Calculated properties

At the HSE06-D3(BJ)//r²SCAN+rVV10 level, the etch step (*O)SiF3 + SF4(g) → *OSF3 + SiF4(g) (SF4 breaking the last Si-O back bond; once the site has reacted with 1 HF) on α-quartz SiO2(0001) with 9.7 geminal silanols per nm² (1.44 nm² cell) (remark: not checked against measurements; a better way to the gas may need less) shows a desorption energy E_des of the volatile product of -0.01 eV. At the r²SCAN+rVV10 level, the etch step (*N)2(*NH)SiCl + HF(g) + HF(g) → (*N)(*NH)SiClF + *NH + HF(g) (HF breaking the Si-N back bond (to *N), with a second HF as the proton's relay) on β-Si3N4(0001) with Cl and NH coverages of 6.0 and 6.0 nm⁻² (1.50 nm² supercell) (remark: not checked against measurements; a better way to the gas may need less) shows a desorption energy E_des of the volatile product of 0.24 eV.